Within HSE06 hybrid DFT, K₂Na₄BiAs (potassium sodium bismuth arsenide) (Pmm2) is found to have a formation energy per atom of -0.4 eV/atom. Within PET-MAD-S 1.6 (machine-learned potential), MgPbSeS (I4₁md) is found to have a formation energy per atom of -1.0 eV/atom. Ni4MgSb (C2/m) was studied in HSE06 hybrid DFT, where its formation energy per atom equals -0.1 eV/atom. Sr₃AsP (Pmmn) was studied in HSE06 hybrid DFT, where its formation energy per atom equals -1.2 eV/atom. FeCN2 (R-3m) was studied in r2SCAN+rVV10, where its formation energy per atom equals 0.0 eV/atom. Within PET-MAD-S 1.6 (machine-learned potential), Rb2AcYTe4 (P2/m) is found to have a formation energy per atom of -1.7 eV/atom. Within optPBE-vdW, NbRh intermetallic (Pm-3m) is found to have a formation energy per atom of -0.2 eV/atom. Ti2PtPd3 (Pmm2) was studied in r2SCAN meta-GGA (remark: doubtful: it relaxed to a cell whose proportions differ from the given one's by over 8%), where its formation energy per atom equals -0.7 eV/atom. TaRh7 (Fm-3m) was studied in r2SCAN meta-GGA, where its formation energy per atom equals -0.3 eV/atom. Within DFT (PBEsol), Fr₄Ag₃AuS₄ (francium silver gold sulfide) (C2/m) is found to have a formation energy per atom of -0.7 eV/atom. Within DFT (PBEsol), stannite-type copper zinc silicon selenide is found to have a formation energy per atom of -0.4 eV/atom. Ga₂Al₂P₃As (P3m1) was studied in DFT (PBEsol), where its formation energy per atom equals -0.5 eV/atom. LiLuAg intermetallic (P-62m) was studied in SevenNet-l3i5 (machine-learned potential) (remark: doubtful: it relaxed to a cell whose proportions differ from the given one's by over 8%), where its formation energy per atom equals -0.2 eV/atom. Li3H3As2 (Pm) was studied in DFT-LDA (remark: doubtful: it includes the strain energy of another functional's geometry), where its formation energy per atom equals -0.3 eV/atom. Within r2SCAN meta-GGA, LiGeP (P3m1) is found to have a formation energy per atom of -0.3 eV/atom. Within HSE06+D3(BJ), ZrSnPtS₆ (zirconium tin platinum sulfide) (P3m1) is found to have a formation energy per atom of -1.0 eV/atom. Within r2SCAN+SOC, SrPd₂Pt₂Ag intermetallic (Imm2) is found to have a formation energy per atom of -0.4 eV/atom. Within SOGGA, Mg₃BAsO₃ (P6₃/mmc) (remark: doubtful: it includes the strain energy of another functional's geometry) is found to have a formation energy per atom of -1.9 eV/atom. Ta2NbB6 (P6/mmm) was studied in SCAN, where its formation energy per atom equals -0.7 eV/atom. Ba₃TiSe₅ (barium titanium selenide) (I4/mcm) was studied in MACE-MPA-0+D3(BJ) (machine-learned potential), where its formation energy per atom equals -1.8 eV/atom. Within DFT-LDA, TaNbP₂ (tantalum niobium phosphide) (Pmm2) is found to have a formation energy per atom of -1.1 eV/atom. ZnMg₃S₃Se (R3m) was studied in r2SCAN+D3(BJ)-ATM (remark: doubtful: it includes the strain energy of another functional's geometry), where its formation energy per atom equals -1.5 eV/atom. Within r2SCAN+SOC, V₃C₂ (vanadium carbide) (R-3c) is found to have a formation energy per atom of -0.6 eV/atom. Within SevenNet-l3i5 (machine-learned potential), Cs₂KYNb₂O₈ (P3m1) is found to have a formation energy per atom of -2.6 eV/atom.